Relaxed structures from a DFT study of the reaction O-H* + Ta(NtBu)(NEtMe)3 → O-Ta(NtBu)(NEtMe)2* + HNEtMe (first ligand exchange) on α-cristobalite SiO2(101) with 4.9 single silanols per nm²

They can include metastable forms, forms that only their symmetry keeps from distorting, and reference structures, such as a clean host or a free molecule. Many lattices were held, and may come from another functional. Learned potentials proposed many of the starting structures, and made any amorphous part.

A free molecule (13 C, 33 H, 4 N and 1 Ta atoms), relaxed in r2SCAN+rVV10:
51
pbc="F F F"
Ta -0.42 0.48 0.192
C 0.184 -3.407 1.047
C 1.123 -2.319 0.509
C 2.235 -2.053 1.53
C 1.739 -2.788 -0.815
N 0.364 -1.125 0.276
H -0.262 -3.088 1.993
H 0.725 -4.342 1.217
H -0.622 -3.596 0.333
H 2.799 -2.966 1.745
H 1.805 -1.679 2.464
H 2.931 -1.301 1.149
H 2.403 -2.018 -1.218
H 2.317 -3.707 -0.675
H 0.952 -2.982 -1.549
C -3.42 -1.809 -0.745
C -3.048 -1.13 0.568
N -2.363 0.143 0.388
C -3.253 1.24 0.042
H -2.515 -2.007 -1.326
H -4.088 -1.19 -1.349
H -3.926 -2.76 -0.557
H -2.392 -1.789 1.14
H -3.952 -0.965 1.174
H -4.002 1.4 0.832
H -3.787 1.077 -0.904
H -2.692 2.177 -0.06
C 2.418 2.032 0.788
C 1.444 2.269 1.926
N 0.099 1.803 1.631
C -0.8 2.122 2.73
H 3.422 2.364 1.065
H 2.114 2.57 -0.113
H 2.476 0.966 0.541
H 1.819 1.777 2.841
H 1.408 3.347 2.157
H -0.86 3.209 2.889
H -1.807 1.749 2.532
H -0.457 1.673 3.676
C 2.163 0.799 -2.85
C 0.679 0.472 -2.709
N 0.026 1.187 -1.618
C -0.273 2.57 -1.948
H 2.601 0.249 -3.687
H 2.334 1.864 -3.028
H 2.697 0.517 -1.939
H 0.565 -0.599 -2.531
H 0.16 0.701 -3.654
H -0.985 2.642 -2.783
H -0.707 3.091 -1.088
H 0.629 3.132 -2.231

A slab (13 C, 49 H, 4 N, 64 O, 32 Si and 1 Ta atoms), relaxed in r2SCAN+rVV10 with the first 40 atoms held:
163
Lattice="12.8567 0 0 -2.0524 12.6918 0 0 0 30" pbc="T T F"
H 7.08 2.814 6
H 3.353 5.987 6
H -0.375 9.16 6
H 8.755 12.333 6
H 1.73 0.184 6.474
H 10.859 3.357 6.474
H 7.132 6.53 6.474
H 3.405 9.703 6.474
O 5.86 1.102 7.332
O 2.133 4.275 7.332
O 11.262 7.448 7.332
O 7.535 10.621 7.332
Si 6.589 2.542 7.355
Si 2.862 5.715 7.355
Si -0.866 8.888 7.355
Si 8.264 12.061 7.355
Si 2.254 0.294 7.843
O 9.266 0.518 7.774
Si 11.383 3.467 7.843
O 5.539 3.691 7.774
Si 7.656 6.64 7.843
O 1.812 6.864 7.774
Si 3.929 9.813 7.843
O 10.942 10.037 7.774
O 0 2.816 7.898
O 9.129 5.989 7.898
O 5.402 9.162 7.898
O 1.675 12.335 7.898
Si 5.232 0.017 8.345
O 2.383 1.84 8.29
Si 1.505 3.19 8.345
O 11.512 5.013 8.29
Si 10.634 6.363 8.345
O 7.785 8.186 8.29
Si 6.907 9.536 8.345
O 4.058 11.358 8.29
O 7.806 2.577 8.414
O 4.078 5.75 8.414
O 0.351 8.923 8.414
O 9.48 12.096 8.414
Si 10.776 11.239 8.845
Si 9.107 1.721 8.852
O 10.41 2.676 8.866
Si 5.377 4.893 8.861
O 6.684 5.844 8.867
Si 1.646 8.068 8.854
O 2.957 9.013 8.868
O -0.773 12.189 8.868
O 5.289 0.625 9.839
O 1.535 3.834 9.821
O 10.693 6.987 9.824
O 6.935 10.141 9.847
O 10.52 10.667 10.331
O 8.927 1.15 10.35
O 5.173 4.353 10.374
O 1.397 7.536 10.361
O 0.114 2.108 11.204
O 9.217 5.292 11.206
Si 10.005 6.708 11.247
O 1.784 11.603 11.2
Si 4.651 0.317 11.288
Si 0.877 3.538 11.257
O 5.512 8.449 11.268
Si 6.301 9.868 11.307
O 8.98 7.917 11.543
O 3.616 1.518 11.626
O -0.16 4.72 11.62
O 5.289 11.052 11.701
Si 11.057 10.835 11.844
Si 9.395 1.342 11.887
Si 5.634 4.514 11.922
Si 1.901 7.675 11.893
O 3.376 7.045 12.015
O -0.331 10.184 11.958
O 10.88 0.745 12.128
O 7.122 3.921 12.127
O 9.498 2.905 12.299
Si 1.181 10.607 12.326
O -1.661 12.389 12.272
O 5.781 0.275 12.433
Si 12.435 1.091 12.355
O 2.046 3.538 12.372
Si 8.67 4.287 12.364
O 5.71 6.056 12.402
O 11.149 6.717 12.389
Si 4.895 7.451 12.393
O 2.014 9.22 12.39
O 7.467 9.844 12.442
Si 3.35 2.654 12.745
Si 8.816 8.993 12.741
O 8.367 0.545 12.828
O 4.614 3.659 12.848
Si -0.392 5.852 12.756
O 0.879 6.849 12.841
O 10.041 10.049 12.826
Si 5.081 12.163 12.885
O 1.245 11.429 13.736
O -0.183 1.789 13.815
O 8.865 5.021 13.812
O 5.028 8.126 13.863
H 4.912 9.082 13.955
H 0.74 1.785 14.118
H 9.773 5.047 14.148
H 3.239 1.003 14.235
O 2.956 1.925 14.152
O -0.74 5.133 14.176
H 8.496 7.29 14.152
O 8.738 8.226 14.163
H -0.427 4.228 14.295
O 4.996 11.487 14.32
H 6.405 2.315 14.379
H 1.658 10.992 14.491
H 7.182 10.938 14.676
H 9.926 0.516 14.795
H 5.505 0.857 14.832
H 9.265 12.101 14.937
H 3.307 10.177 14.968
C 6.066 1.704 15.228
C 8.34 12.443 15.414
N 7.403 11.315 15.6
H 6.695 8.675 15.714
H 5.369 2.309 15.821
H 8.229 3.028 15.817
H 8.917 9.868 15.877
N 7.19 1.233 16.018
C 3.006 10.059 16.011
H 1.907 10.159 16.107
H 3.23 9.02 16.293
H 10.628 0.174 16.392
C 8.029 10.235 16.402
Ta 5.397 12.002 16.404
C 7.943 2.327 16.619
C 7.05 9.109 16.651
N 3.678 11.038 16.844
H 8.87 1.918 17.029
H 7.53 8.312 17.223
H 6.19 9.459 17.237
H 6.333 3.624 17.32
H 8.343 10.698 17.338
C 7.197 3.084 17.712
H 1.993 11.252 18.065
N 6.085 12.126 18.069
H 7.856 3.817 18.185
C 3.079 11.086 18.177
H 6.848 2.386 18.478
H 2.846 8.951 18.573
H 10.634 0.245 18.699
H 3.477 11.957 18.698
C 3.308 9.836 19.017
H 9.489 1.53 19.134
H 4.379 9.645 19.123
H 8.035 10.517 19.277
C 9.852 0.536 19.407
C 6.65 12.211 19.39
H 6.4 10.089 19.804
C 7.18 10.85 19.869
H 2.882 9.962 20.017
H 7.169 0.914 20.052
H 10.302 0.597 20.403
C 5.57 12.67 20.384
H 4.785 11.915 20.473
H 7.505 10.918 20.912
H 8.058 0.135 21.375

A slab (13 C, 49 H, 4 N, 64 O, 32 Si and 1 Ta atoms), relaxed in r2SCAN+rVV10 with the first 40 atoms held:
163
Lattice="12.8567 0 0 -2.0524 12.6918 0 0 0 30" pbc="T T F"
H 7.08 2.814 6
H 3.353 5.987 6
H -0.375 9.16 6
H 8.755 12.333 6
H 1.73 0.184 6.474
H 10.859 3.357 6.474
H 7.132 6.53 6.474
H 3.405 9.703 6.474
O 5.86 1.102 7.332
O 2.133 4.275 7.332
O 11.262 7.448 7.332
O 7.535 10.621 7.332
Si 6.589 2.542 7.355
Si 2.862 5.715 7.355
Si -0.866 8.888 7.355
Si 8.264 12.061 7.355
Si 2.254 0.295 7.843
O 9.267 0.518 7.774
Si 11.383 3.467 7.843
O 5.539 3.691 7.774
Si 7.656 6.64 7.843
O 1.812 6.864 7.774
Si 3.929 9.813 7.843
O 10.941 10.037 7.774
O 0 2.816 7.898
O 9.129 5.989 7.898
O 5.402 9.162 7.898
O 1.675 12.335 7.898
Si 5.232 0.017 8.345
O 2.383 1.84 8.29
Si 1.505 3.19 8.345
O 11.512 5.013 8.29
Si 10.634 6.363 8.345
O 7.785 8.186 8.29
Si 6.907 9.536 8.345
O 4.058 11.358 8.29
O 7.806 2.577 8.414
O 4.078 5.75 8.414
O 0.351 8.923 8.414
O 9.481 12.096 8.414
Si 10.775 11.239 8.848
Si 9.107 1.72 8.855
O 10.409 2.676 8.864
Si 5.377 4.891 8.857
O 6.682 5.846 8.866
Si 1.65 8.067 8.857
O 2.957 9.017 8.866
O -0.773 12.187 8.868
O 5.285 0.633 9.833
O 1.532 3.831 9.823
O 10.672 7.002 9.824
O 6.921 10.166 9.83
O 10.51 10.668 10.333
O 8.932 1.159 10.36
O 5.179 4.329 10.362
O 1.442 7.523 10.367
O 0.121 2.108 11.218
O 9.206 5.309 11.198
O 1.79 11.637 11.237
Si 4.627 0.362 11.279
Si 0.876 3.543 11.262
Si 9.989 6.727 11.252
O 5.488 8.483 11.252
Si 6.266 9.908 11.278
O 3.595 1.571 11.581
O -0.167 4.727 11.61
O 8.955 7.918 11.587
O 5.248 11.108 11.635
Si 9.406 1.364 11.897
Si 5.645 4.512 11.905
Si 1.902 7.704 11.91
Si 11.041 10.827 11.851
O -0.341 10.193 11.957
O 10.881 0.761 12.146
O 7.13 3.925 12.134
O 3.381 7.101 12.129
O 9.513 2.928 12.295
O 5.737 6.073 12.321
O -1.683 12.379 12.287
O 5.773 0.383 12.42
Si 12.439 1.094 12.373
O 2.043 3.568 12.381
Si 8.676 4.304 12.363
O 11.141 6.729 12.391
Si 4.925 7.467 12.39
O 1.989 9.249 12.379
O 7.437 9.915 12.396
Si 1.162 10.648 12.362
Si 3.351 2.677 12.736
Si -0.398 5.859 12.746
Si 8.745 9.034 12.745
O 8.356 0.579 12.836
O 4.616 3.685 12.845
O 0.87 6.86 12.836
O 10.027 10.019 12.823
Si 5.061 12.237 12.791
O -0.16 1.805 13.822
O 8.896 5.048 13.804
O 5.099 8.18 13.85
O 1.253 11.451 13.759
H 0.753 1.75 14.149
O 2.987 1.922 14.132
H 3.226 0.985 14.214
H 9.798 4.997 14.155
O -0.741 5.137 14.169
H 8.637 7.341 14.197
H 6.004 8.228 14.189
O 8.432 8.286 14.159
H -0.425 4.231 14.281
H 4.708 10.607 14.258
O 4.936 11.544 14.25
H -0.1 8.715 14.378
H 0.959 10.976 14.612
H -1.289 9.928 14.861
H 9.778 12.079 14.957
H 2.174 8.943 15.155
C -0.538 9.233 15.245
H 10.874 7.669 15.594
H 9.353 10.524 15.698
H 8.175 11.852 15.682
C 9.238 11.608 15.782
H 4.861 1.032 15.909
N 0.51 10.025 15.908
C 1.738 9.253 16.116
C -1.217 8.217 16.152
H 12.102 1.44 16.408
H 2.813 12.059 16.462
H 3.181 2.529 16.63
H -0.513 7.482 16.55
H 2.496 9.856 16.631
C 4.572 0.384 16.749
H 1.571 8.354 16.721
N 3.14 0.467 17.006
H 11.151 8.727 16.989
H 1.609 1.874 17.087
C 9.79 12.103 17.124
C 11.627 0.924 17.246
H 10.559 1.163 17.234
N -1.658 11.812 17.19
C 2.68 1.822 17.305
Ta 0.08 11.467 17.294
H 5.18 0.672 17.618
H 12.058 1.295 18.181
H 9.231 10.301 18.195
H 7.997 11.576 18.234
C 9.073 11.381 18.271
C 2.92 2.219 18.758
H 2.484 11.081 18.817
H 2.586 3.245 18.94
H 3.981 2.164 19.018
N 0.418 10.76 19.118
H 9.456 11.722 19.237
H 2.371 1.552 19.43
H -1.472 10.063 19.621
C 1.784 10.807 19.616
H 2.099 9.827 20.003
C -0.555 10.369 20.13
H 1.917 11.549 20.415
H -1.296 12.341 20.592
H -0.176 9.486 20.668
C -0.878 11.48 21.122
H 0.01 11.812 21.666
H -1.611 11.14 21.859

A slab (13 C, 49 H, 4 N, 64 O, 32 Si and 1 Ta atoms), relaxed in r2SCAN+rVV10 with the first 40 atoms held:
163
Lattice="12.8567 0 0 -2.0524 12.6918 0 0 0 30" pbc="T T F"
H 7.08 2.814 6
H 3.353 5.987 6
H -0.375 9.16 6
H 8.755 12.333 6
H 1.73 0.184 6.474
H 10.859 3.357 6.474
H 7.132 6.53 6.474
H 3.405 9.703 6.474
O 5.86 1.102 7.332
O 2.133 4.275 7.332
O 11.262 7.448 7.332
O 7.535 10.621 7.332
Si 6.589 2.542 7.355
Si 2.862 5.715 7.355
Si -0.866 8.888 7.355
Si 8.264 12.061 7.355
Si 2.254 0.295 7.843
O 9.267 0.518 7.774
Si 11.383 3.467 7.843
O 5.539 3.691 7.774
Si 7.656 6.64 7.843
O 1.812 6.864 7.774
Si 3.929 9.813 7.843
O 10.941 10.037 7.774
O 0 2.816 7.898
O 9.129 5.989 7.898
O 5.402 9.162 7.898
O 1.675 12.335 7.898
Si 5.232 0.017 8.345
O 2.383 1.84 8.29
Si 1.505 3.19 8.345
O 11.512 5.013 8.29
Si 10.634 6.363 8.345
O 7.785 8.186 8.29
Si 6.907 9.536 8.345
O 4.058 11.358 8.29
O 7.806 2.577 8.414
O 4.078 5.75 8.414
O 0.351 8.923 8.414
O 9.481 12.096 8.414
Si 9.106 1.719 8.854
O 10.407 2.676 8.865
Si 5.379 4.891 8.851
O 6.679 5.849 8.864
Si 1.651 8.063 8.852
O 2.953 9.02 8.865
Si 10.783 11.238 8.855
O -0.775 12.198 8.865
O 5.222 0.681 9.813
O 1.527 3.858 9.81
O 10.649 7.008 9.825
O 6.909 10.177 9.828
O 5.199 4.296 10.343
O 1.452 7.467 10.34
O 8.925 1.14 10.353
O 10.616 10.664 10.358
O 0.052 2.208 11.209
Si 0.831 3.628 11.239
Si 4.572 0.465 11.269
O 9.147 5.397 11.255
Si 9.964 6.797 11.264
O 5.432 8.583 11.294
Si 6.235 9.99 11.282
O 1.745 11.733 11.281
O 3.548 1.674 11.608
O -0.194 4.834 11.558
O 8.971 8.029 11.588
O 5.251 11.226 11.604
Si 9.39 1.385 11.887
Si 5.658 4.553 11.875
Si 1.925 7.699 11.874
Si 11.084 10.906 11.893
O 3.389 7.075 12.131
O 10.867 0.79 12.159
O 9.51 2.963 12.212
O 7.118 3.934 12.176
O 5.788 6.128 12.185
O 2.051 9.27 12.204
O -0.308 10.305 12.188
O -1.666 12.48 12.235
O 5.759 0.531 12.359
Si 12.42 1.168 12.359
O 1.982 3.662 12.374
Si 8.665 4.327 12.382
O 11.118 6.804 12.401
Si 4.929 7.484 12.381
O 7.414 10.005 12.398
Si 1.253 10.66 12.402
Si 3.31 2.814 12.736
Si -0.412 5.937 12.729
Si 8.74 9.147 12.739
O 4.582 3.807 12.829
O 0.859 6.931 12.827
O 10.009 10.146 12.841
Si 5.002 12.335 12.77
O 8.347 0.621 12.858
O -0.165 1.858 13.816
O 8.921 4.978 13.858
O 5.124 8.064 13.884
O 1.541 11.268 13.881
H 0.759 1.834 14.114
O -0.757 5.183 14.135
H 6.036 8.251 14.15
H 2.481 11.31 14.128
O 2.91 2.151 14.171
H 9.844 4.964 14.154
O 8.411 8.427 14.167
O 4.55 11.654 14.152
H -0.377 4.305 14.273
H 8.754 7.536 14.305
H 8.605 12.132 14.491
H 3.501 1.51 14.581
H 10.205 1.807 14.595
H 5.966 2.005 14.912
H 5.062 11.199 14.883
H 8.799 2.288 15.544
C 9.772 1.794 15.603
H 5.064 3.352 15.646
C 8.578 12.21 15.587
C 5.901 2.661 15.787
H 6.822 3.249 15.834
H 9.569 12.541 15.928
N 9.565 0.41 16.02
H 3.653 9.4 16.04
H 8.428 11.193 15.971
H 4.368 0.415 16.128
H 10.828 3.594 16.2
H 5.753 8.556 16.288
H 3.287 11.102 16.342
H 7.166 9.602 16.392
C 10.686 2.565 16.548
N 5.298 10.604 16.543
H 11.673 2.098 16.615
C 3.876 10.254 16.697
C 6.16 9.443 16.791
H 3.542 1.776 16.938
C 4.384 1.079 17.001
C 5.72 1.832 17.065
N 6.787 0.879 17.175
Ta 6.065 12.396 17.178
H 10.253 2.601 17.552
H 4.253 0.452 17.887
H 6.252 9.201 17.859
C 3.461 9.933 18.127
H 4.925 3.494 18.223
H 2.39 9.718 18.169
C 5.733 2.758 18.286
H 6.686 3.291 18.341
H 8.386 11.188 18.354
H 3.99 9.062 18.523
H 3.667 10.784 18.784
N 6.675 12.204 19.061
H 5.608 2.18 19.205
C 7.992 11.626 19.279
H 8.731 12.368 19.615
H 8.576 2.137 19.894
H 7.952 10.82 20.026
H 7.055 0.185 20.09
C 8.127 0.062 20.269
C 8.721 1.401 20.69
H 9.792 1.325 20.896
H 6.182 12.023 21.087
H 8.234 1.773 21.596

A slab (13 C, 49 H, 4 N, 64 O, 32 Si and 1 Ta atoms), relaxed in r2SCAN+rVV10 with the first 40 atoms held:
163
Lattice="12.8567 0 0 -2.0524 12.6918 0 0 0 30" pbc="T T F"
H 7.08 2.814 6
H 3.353 5.987 6
H -0.375 9.16 6
H 8.755 12.333 6
H 1.73 0.184 6.474
H 10.859 3.357 6.474
H 7.132 6.53 6.474
H 3.405 9.703 6.474
O 5.86 1.102 7.332
O 2.133 4.275 7.332
O 11.262 7.448 7.332
O 7.535 10.621 7.332
Si 6.589 2.542 7.355
Si 2.862 5.715 7.355
Si -0.866 8.888 7.355
Si 8.264 12.061 7.355
Si 2.254 0.295 7.843
O 9.267 0.518 7.774
Si 11.383 3.467 7.843
O 5.539 3.691 7.774
Si 7.656 6.64 7.843
O 1.812 6.864 7.774
Si 3.929 9.813 7.843
O 10.941 10.037 7.774
O 0 2.816 7.898
O 9.129 5.989 7.898
O 5.402 9.162 7.898
O 1.675 12.335 7.898
Si 5.232 0.017 8.345
O 2.383 1.84 8.29
Si 1.505 3.19 8.345
O 11.512 5.013 8.29
Si 10.634 6.363 8.345
O 7.785 8.186 8.29
Si 6.907 9.536 8.345
O 4.058 11.358 8.29
O 7.806 2.577 8.414
O 4.078 5.75 8.414
O 0.351 8.923 8.414
O 9.481 12.096 8.414
Si 9.105 1.719 8.858
O 10.408 2.675 8.864
Si 5.378 4.891 8.851
O 6.68 5.848 8.865
Si 1.65 8.064 8.854
O 2.954 9.019 8.866
Si 10.782 11.239 8.854
O -0.773 12.195 8.865
O 5.263 0.686 9.806
O 1.534 3.85 9.815
O 10.652 7.006 9.823
O 6.895 10.158 9.837
O 5.188 4.296 10.341
O 8.921 1.162 10.368
O 1.443 7.489 10.35
O 10.599 10.674 10.357
Si 4.587 0.433 11.24
O 0.04 2.186 11.177
Si 0.834 3.6 11.239
O 9.146 5.38 11.233
O 1.776 11.69 11.204
Si 9.961 6.783 11.259
O 5.437 8.57 11.35
Si 6.238 9.977 11.302
O 3.535 1.624 11.551
O -0.184 4.807 11.569
O 8.97 8.015 11.582
O 5.25 11.216 11.612
Si 9.373 1.391 11.909
Si 5.637 4.535 11.879
Si 1.909 7.696 11.89
Si 11.066 10.906 11.892
O 3.372 7.07 12.135
O 10.851 0.8 12.181
O 7.106 3.933 12.169
O 5.752 6.103 12.221
O -0.311 10.321 12.155
O 9.489 2.963 12.273
O 2.032 9.264 12.26
O -1.686 12.478 12.253
O 5.742 0.505 12.363
Si 12.406 1.172 12.352
O 1.982 3.599 12.381
Si 8.651 4.339 12.381
O 11.114 6.777 12.395
Si 4.909 7.468 12.422
O 7.427 9.999 12.403
Si 1.248 10.669 12.357
Si 3.312 2.736 12.707
Si -0.419 5.911 12.735
Si 8.744 9.125 12.747
O 4.569 3.748 12.815
O 0.844 6.916 12.832
O 10.017 10.123 12.842
Si 4.992 12.314 12.786
O 8.326 0.62 12.875
O -0.148 1.908 13.779
O 8.894 5.04 13.836
O 1.531 11.386 13.799
O 5.061 8.013 13.94
H 2.474 11.377 14.046
H 0.778 1.873 14.068
O 2.984 1.974 14.118
O -0.76 5.152 14.138
O 4.601 11.522 14.122
H 3.288 1.057 14.189
H -0.45 4.241 14.231
H 9.803 4.991 14.169
H 5.94 8.296 14.225
O 8.432 8.383 14.161
H 8.721 7.467 14.253
H 6.126 2.751 14.547
H 8.127 12.554 14.76
H 7.773 2.217 14.925
H 4.68 11.68 15.118
C 6.891 2.712 15.333
H 9.812 12.63 15.312
H 10.111 2.349 15.35
H 7.172 3.744 15.579
H 6.676 10.303 15.632
C 8.783 12.436 15.627
H 8.718 11.401 15.97
H 11.702 2.368 16.128
H 4.375 9.458 16.1
H 2.525 10.797 16.122
H 4.415 2.61 16.223
C 10.64 2.164 16.29
N 6.397 1.975 16.486
H 6.69 8.848 16.642
C 6.405 9.903 16.613
C 10.43 0.712 16.745
N 4.436 11.427 16.797
H 2.57 12.442 16.763
C 4.919 10.042 16.857
C 2.974 11.431 16.898
C 5.159 2.532 17.03
H 10.253 2.851 17.048
H 5.661 4.65 17.005
N 9.042 0.534 17.08
H 6.99 10.441 17.363
Ta 7.308 0.498 17.456
H 12.351 0.528 17.747
C 5.332 3.885 17.711
H 4.74 1.827 17.762
H 4.653 9.61 17.836
H 2.625 11.042 17.866
C 11.287 0.438 17.987
H 4.384 4.218 18.142
H 9.047 12.119 18.36
H 6.073 3.813 18.513
H 11.051 1.149 18.783
H 5.087 0.239 19.287
N 7.146 0.701 19.424
H 9.025 1.451 19.893
C 5.841 0.51 20.036
H 7.089 11.699 20.29
C 8.202 0.944 20.401
H 5.494 1.426 20.537
H 3.793 12.392 20.777
C 6.668 12.359 21.053
H 7.824 1.635 21.171
H 5.874 11.818 21.575
H 7.451 12.587 21.782

A slab (13 C, 49 H, 4 N, 64 O, 32 Si and 1 Ta atoms), relaxed in r2SCAN+rVV10 with the first 40 atoms held:
163
Lattice="12.8567 0 0 -2.0524 12.6918 0 0 0 30" pbc="T T F"
H 7.08 2.814 6
H 3.353 5.987 6
H -0.375 9.16 6
H 8.755 12.333 6
H 1.73 0.184 6.474
H 10.859 3.357 6.474
H 7.132 6.53 6.474
H 3.405 9.703 6.474
O 5.86 1.102 7.332
O 2.133 4.275 7.332
O 11.262 7.448 7.332
O 7.535 10.621 7.332
Si 6.589 2.542 7.355
Si 2.862 5.715 7.355
Si -0.866 8.888 7.355
Si 8.264 12.061 7.355
Si 2.254 0.294 7.843
O 9.266 0.518 7.774
Si 11.383 3.467 7.843
O 5.539 3.691 7.774
Si 7.656 6.64 7.843
O 1.812 6.864 7.774
Si 3.929 9.813 7.843
O 10.942 10.037 7.774
O 0 2.816 7.898
O 9.129 5.989 7.898
O 5.402 9.162 7.898
O 1.675 12.335 7.898
Si 5.232 0.017 8.345
O 2.383 1.84 8.29
Si 1.505 3.19 8.345
O 11.512 5.013 8.29
Si 10.634 6.363 8.345
O 7.785 8.186 8.29
Si 6.907 9.536 8.345
O 4.058 11.358 8.29
O 7.806 2.577 8.414
O 4.078 5.75 8.414
O 0.351 8.923 8.414
O 9.48 12.096 8.414
Si 10.774 11.239 8.848
Si 9.108 1.72 8.855
O 10.409 2.677 8.866
Si 5.377 4.892 8.858
O 6.681 5.846 8.867
Si 1.65 8.068 8.857
O 2.957 9.017 8.867
O -0.773 12.187 8.869
O 5.288 0.637 9.832
O 1.531 3.833 9.822
O 10.672 7.003 9.824
O 6.921 10.168 9.829
O 10.509 10.668 10.334
O 8.934 1.159 10.361
O 5.179 4.33 10.364
O 1.443 7.523 10.367
O 0.116 2.117 11.222
O 9.202 5.316 11.202
O 1.787 11.643 11.229
Si 4.626 0.367 11.276
Si 0.874 3.55 11.262
Si 9.988 6.733 11.253
O 5.491 8.486 11.257
Si 6.266 9.913 11.278
O 3.594 1.576 11.576
O -0.166 4.738 11.61
O 8.958 7.928 11.588
O 5.246 11.113 11.632
Si 9.405 1.367 11.898
Si 5.644 4.513 11.907
Si 1.903 7.708 11.91
Si 11.041 10.832 11.851
O -0.34 10.199 11.958
O 7.129 3.927 12.138
O 3.381 7.105 12.134
O 10.88 0.764 12.152
O 9.513 2.933 12.293
O 5.734 6.073 12.324
O -1.682 12.385 12.281
O 5.769 0.384 12.419
Si 12.438 1.099 12.376
O 2.042 3.575 12.379
Si 8.675 4.308 12.365
O 11.139 6.737 12.393
Si 4.926 7.47 12.394
O 1.992 9.255 12.373
O 7.437 9.926 12.395
Si 1.164 10.654 12.357
Si 3.348 2.68 12.733
Si -0.398 5.868 12.747
Si 8.745 9.044 12.745
O 8.353 0.586 12.836
O 4.615 3.685 12.846
O 0.869 6.87 12.837
O 10.028 10.027 12.828
Si 5.06 12.242 12.789
O -0.156 1.802 13.827
O 8.897 5.046 13.809
O 1.266 11.457 13.753
O 5.1 8.18 13.854
H 0.761 1.755 14.144
O 2.975 1.922 14.124
H 3.224 0.988 14.213
H 9.8 4.996 14.157
O -0.742 5.146 14.169
H 8.64 7.355 14.204
H 6.006 8.238 14.189
O 8.425 8.297 14.158
O 4.941 11.546 14.247
H -0.411 4.247 14.293
H -0.078 8.77 14.338
H 4.696 10.613 14.255
H 1.005 10.978 14.613
H -1.234 9.996 14.866
H 9.847 12.058 15.045
H 2.217 8.926 15.121
C -0.501 9.269 15.223
H 10.873 7.734 15.516
H 4.944 0.968 15.796
H 9.429 10.518 15.821
H 8.263 11.856 15.815
N 0.57 10.012 15.908
C 9.326 11.604 15.891
C -1.203 8.238 16.094
C 1.778 9.203 16.09
H 12.256 1.434 16.449
H 2.908 12.001 16.367
H -0.517 7.47 16.459
H 3.293 2.489 16.573
H 2.544 9.764 16.64
C 4.691 0.333 16.657
H 1.583 8.283 16.654
N 3.276 0.434 16.988
H 11.182 8.727 16.952
H 1.762 1.847 17.167
C 9.914 12.118 17.211
C 11.78 0.944 17.303
H 10.717 1.204 17.296
C 2.847 1.796 17.299
Ta 0.2 11.449 17.312
N -1.538 11.808 17.257
H 5.347 0.624 17.49
H 12.228 1.327 18.225
H 9.34 10.354 18.339
C 9.209 11.438 18.391
H 8.137 11.659 18.374
C 3.204 2.223 18.719
H 2.642 11.034 18.743
H 4.284 2.194 18.889
H 2.867 3.246 18.91
N 0.586 10.735 19.124
H 9.623 11.794 19.339
H 2.727 1.561 19.448
C 1.973 10.737 19.561
H -1.296 10.076 19.703
H 2.286 9.737 19.893
C -0.353 10.366 20.174
H 2.156 11.443 20.383
H 0.03 9.478 20.701
H -1.045 12.352 20.657
C -0.615 11.488 21.172
H 0.303 11.81 21.673
H -1.317 11.163 21.945

A slab (16 H, 64 O and 32 Si atoms), relaxed in r2SCAN+rVV10 with the first 40 atoms held:
112
Lattice="12.8567 0 0 -2.0524 12.6918 0 0 0 30" pbc="T T F"
H 7.08 2.814 6
H 3.353 5.987 6
H -0.375 9.16 6
H 8.755 12.333 6
H 1.73 0.184 6.474
H 10.859 3.357 6.474
H 7.132 6.53 6.474
H 3.405 9.703 6.474
O 5.86 1.102 7.332
O 2.133 4.275 7.332
O 11.262 7.448 7.332
O 7.535 10.621 7.332
Si 6.589 2.542 7.355
Si 2.862 5.715 7.355
Si -0.866 8.888 7.355
Si 8.264 12.061 7.355
Si 2.254 0.294 7.843
O 9.266 0.518 7.774
Si 11.383 3.467 7.843
O 5.539 3.691 7.774
Si 7.656 6.64 7.843
O 1.812 6.864 7.774
Si 3.929 9.813 7.843
O 10.942 10.037 7.774
O 0 2.816 7.898
O 9.129 5.989 7.898
O 5.402 9.162 7.898
O 1.675 12.335 7.898
Si 5.232 0.017 8.345
O 2.383 1.84 8.29
Si 1.505 3.19 8.345
O 11.512 5.013 8.29
Si 10.634 6.363 8.345
O 7.785 8.186 8.29
Si 6.907 9.536 8.345
O 4.058 11.358 8.29
O 7.806 2.577 8.414
O 4.078 5.75 8.414
O 0.351 8.923 8.414
O 9.48 12.096 8.414
Si 10.775 11.238 8.85
Si 9.108 1.72 8.854
O 10.41 2.676 8.865
Si 5.378 4.893 8.855
O 6.681 5.847 8.866
Si 1.65 8.066 8.855
O 2.954 9.02 8.868
O -0.772 12.187 8.869
O 5.262 0.622 9.842
O 1.536 3.829 9.825
O 10.671 7.01 9.819
O 6.925 10.178 9.824
O 10.526 10.663 10.339
O 8.93 1.156 10.356
O 5.185 4.329 10.358
O 1.446 7.51 10.361
O 0.123 2.117 11.227
O 9.207 5.325 11.199
O 5.472 8.507 11.232
Si 4.618 0.385 11.3
Si 0.875 3.553 11.265
Si 9.99 6.743 11.251
Si 6.26 9.926 11.268
O 1.746 11.676 11.298
O 3.608 1.608 11.615
O -0.168 4.74 11.606
O 8.963 7.94 11.586
O 5.246 11.132 11.615
Si 9.409 1.369 11.89
Si 5.664 4.536 11.894
Si 1.914 7.685 11.902
Si 11.033 10.831 11.864
O -0.354 10.18 12.009
O 10.883 0.758 12.132
O 7.14 3.929 12.127
O 3.395 7.09 12.121
O 9.526 2.935 12.275
O 5.773 6.1 12.285
O 2.005 9.239 12.349
O -1.674 12.386 12.28
O 5.769 0.39 12.432
Si 12.437 1.097 12.374
O 2.034 3.587 12.394
Si 8.687 4.31 12.36
O 11.147 6.748 12.383
Si 4.938 7.479 12.374
O 7.426 9.929 12.387
Si 1.159 10.615 12.367
Si -0.4 5.871 12.744
Si 8.732 9.049 12.747
O 8.354 0.597 12.831
Si 3.362 2.733 12.754
O 4.622 3.742 12.844
O 0.877 6.863 12.836
O 10.01 10.041 12.84
Si 5.066 12.247 12.788
O -0.178 1.795 13.829
O 8.908 5.038 13.805
O 5.118 8.187 13.831
O 1.282 11.367 13.811
H 0.734 1.765 14.155
O 3.014 2.008 14.173
H 9.806 4.979 14.164
O -0.759 5.155 14.163
H 8.664 7.379 14.236
H 6.02 8.212 14.182
O 8.393 8.303 14.153
O 4.944 11.542 14.237
H 3.429 1.151 14.332
H -0.405 4.271 14.315
H 4.77 10.595 14.254
H 1.138 10.845 14.604
